Calculated properties

## O-doped BP (F-43m, 6.25% of P sites substituted, 2.7×10²¹ cm⁻³), periodic array of neutral dopants, at the undoped r2SCAN lattice, site symmetry 3m, no spin-orbit coupling
LAK on r²SCAN geometries results
remark: not checked against measurements
computed mean energy of the majority-spin in-gap impurity band above the valence band maximum: 0.88 eV
computed energy of the in-gap impurity band bottom in the majority-spin channel with respect to the valence band edge: 0.74 eV
computed E_top − E_VBM of the majority-spin in-gap impurity band: 0.99 eV
majority-spin in-gap impurity band (IB) filling factor: 100 %
O contribution to the majority-spin impurity band in the band gap: 7 %
weight on the first coordination shell of O of the majority-spin impurity band (IB) within the bandgap: 45 %

## AlN (P63mc) with Ge on 2.78% of the Al sites (1.3×10²¹ cm⁻³), periodic array of neutral dopants, at the undoped r2SCAN lattice, no spin-orbit coupling
HSE06 on r²SCAN geometries results
remark: not checked against measurements
computed mean energy of the majority-spin in-gap impurity band above the valence band maximum: 4.14 eV
computed energy of the in-gap impurity band bottom in the majority-spin channel with respect to the valence band edge: 3.94 eV
computed E_top − E_VBM of the majority-spin in-gap impurity band: 4.21 eV
majority-spin in-gap impurity band (IB) filling factor: 100 %
Ge contribution to the majority-spin impurity band in the band gap: 36 %
weight on the first coordination shell of Ge of the majority-spin impurity band (IB) within the bandgap: 49 %

## Si (Fd-3m) with Mn on 3.12% of the Si sites (1.5×10²¹ cm⁻³), periodic array of neutral dopants, at the undoped r2SCAN lattice, no spin-orbit coupling
HSE06 on r²SCAN geometries results
remark: not checked against measurements; its carriers are neither clearly free nor bound; the valence band edge is ill-defined
computed mean energy of the majority-spin in-gap impurity band above the valence band maximum: 0.48 eV
computed energy of the in-gap impurity band bottom in the majority-spin channel with respect to the valence band edge: 0.01 eV
computed E_top − E_VBM of the majority-spin in-gap impurity band: 1.07 eV
majority-spin in-gap impurity band (IB) filling factor: 33 %
Mn contribution to the majority-spin impurity band in the band gap: 23 %
weight on the first coordination shell of Mn of the majority-spin impurity band (IB) within the bandgap: 33 %

## AlSb (F-43m) with C on 3.12% of the Al sites (5.4×10²⁰ cm⁻³), periodic array of neutral dopants, at the undoped r2SCAN+rVV10 lattice, no spin-orbit coupling
TASK on r²SCAN geometries results
remark: not checked against measurements
computed mean energy of the majority-spin in-gap impurity band above the valence band maximum: 0.80 eV
computed energy of the in-gap impurity band bottom in the majority-spin channel with respect to the valence band edge: 0.46 eV
computed E_top − E_VBM of the majority-spin in-gap impurity band: 0.88 eV
majority-spin in-gap impurity band (IB) filling factor: 92 %
C contribution to the majority-spin impurity band in the band gap: 17 %
weight on the first coordination shell of C of the majority-spin impurity band (IB) within the bandgap: 50 %

## diamond (Fd-3m) with Al on 0.781% of the C sites (1.4×10²¹ cm⁻³), periodic array of neutral dopants, at the undoped r2SCAN lattice, no spin-orbit coupling
LAK on r²SCAN geometries results
remark: not checked against measurements; its carriers are neither clearly free nor bound; the valence band edge is ill-defined
computed mean energy of the majority-spin in-gap impurity band above the valence band maximum: 0.13 eV
computed energy of the in-gap impurity band bottom in the majority-spin channel with respect to the valence band edge: -0.04 eV
computed E_top − E_VBM of the majority-spin in-gap impurity band: 0.40 eV
majority-spin in-gap impurity band (IB) filling factor: 96 %
Al contribution to the majority-spin impurity band in the band gap: 12 %
weight on the first coordination shell of Al of the majority-spin impurity band (IB) within the bandgap: 29 %

## Pb-doped GaAs (F-43m, 6.25% of Ga sites substituted, 1.4×10²¹ cm⁻³), periodic array of neutral dopants, at the undoped r2SCAN lattice, no spin-orbit coupling
HSE06 on r²SCAN geometries results
remark: not checked against measurements; its carriers are neither clearly free nor bound
computed mean energy of the majority-spin in-gap impurity band above the valence band maximum: 1.21 eV
computed energy of the in-gap impurity band bottom in the majority-spin channel with respect to the valence band edge: 0.62 eV
computed E_top − E_VBM of the majority-spin in-gap impurity band: 1.31 eV
majority-spin in-gap impurity band (IB) filling factor: 99 %
Pb contribution to the majority-spin impurity band in the band gap: 28 %
weight on the first coordination shell of Pb of the majority-spin impurity band (IB) within the bandgap: 45 %

## hexagonal GaN (P63mc) with Pb substituting for 2.78% of the Ga atoms (1.2×10²¹ cm⁻³), periodic array of neutral dopants, at the undoped r2SCAN lattice, no spin-orbit coupling
r2SCAN results
remark: not checked against measurements; its carriers are neither clearly free nor bound
computed mean energy of the majority-spin in-gap impurity band above the valence band maximum: 2.05 eV
computed energy of the in-gap impurity band bottom in the majority-spin channel with respect to the valence band edge: 1.62 eV
computed E_top − E_VBM of the majority-spin in-gap impurity band: 2.13 eV
majority-spin in-gap impurity band (IB) filling factor: 97 %
Pb contribution to the majority-spin impurity band in the band gap: 31 %
weight on the first coordination shell of Pb of the majority-spin impurity band (IB) within the bandgap: 52 %

## AlN (space group P63mc) with 1.39% Se occupancy of the N sites (6.7×10²⁰ Se atoms per cm³), periodic array of neutral dopants, at the undoped r2SCAN lattice, site symmetry m, no spin-orbit coupling
r2SCAN results
remark: not checked against measurements
computed mean energy of the majority-spin in-gap impurity band above the valence band maximum: 3.89 eV
computed energy of the in-gap impurity band bottom in the majority-spin channel with respect to the valence band edge: 3.79 eV
computed E_top − E_VBM of the majority-spin in-gap impurity band: 3.93 eV
majority-spin in-gap impurity band (IB) filling factor: 100 %
Se contribution to the majority-spin impurity band in the band gap: 0.0 %
weight on the first coordination shell of Se of the majority-spin impurity band (IB) within the bandgap: 23 %